* tetragonal CuIn4AlTe8 (#111): SCAN+rVV10 hole mass (harmonic mean over directions) 0.220 m_e
* cubic PtN2 (#205), (001) in-plane biaxial strain of +0.8%: LDA (remark: doubtful) hole mass (harmonic mean over directions) 0.253 m_e
* rhombohedral InGa3Al3P7 (#160): r2SCAN hole mass (harmonic mean over directions) 0.379 m_e, shear modulus (Hill average) 50.45 GPa, Young's modulus (Hill average) 126.4 GPa, elastic constant C11 160.5 GPa, elastic constant C12 50.99 GPa
* monoclinic YAgSe2 (#12), (100) in-plane biaxial strain of +3%: PBEsol hole mass (harmonic mean over directions) 0.391 m_e, energy relative to the unstrained cell 10.61 meV/atom, mean in-plane stress, positive in tension 2.328 GPa
* trigonal In2GaSe2S (#156), pressure: 1 GPa: rev-vdW-DF2 hole mass (harmonic mean over directions) 0.115 m_e
* monoclinic KLiCdSe2 (#12): LMBJ hole mass (harmonic mean over directions) 0.955 m_e
* monoclinic InAl7P2As6 (#6): r2SCAN hole mass (harmonic mean over directions) 0.305 m_e
* cubic KYbBr3 (#221): r2SCAN (remark: doubtful) hole mass (harmonic mean over directions) 1.359 m_e
* RbLiHgSe2 (I-4m2): vdW-DF3-opt2 hole mass (harmonic mean over directions) 0.222 m_e
* triclinic Li2Ba7Sn2P12O40 (#2): r2SCAN (remark: doubtful) hole mass (harmonic mean over directions) 4.725 m_e
* Cu2HgSiS2TeSe (P1), -4.5% biaxial strain in the (001) plane: PBEsol hole mass (harmonic mean over directions) 0.537 m_e, energy relative to the unstrained cell 21.28 meV/atom, mean in-plane stress, positive in tension -3.571 GPa
* Pb4Cd4Se2Te3S3 (Pm): PBEsol hole mass (harmonic mean over directions) 0.461 m_e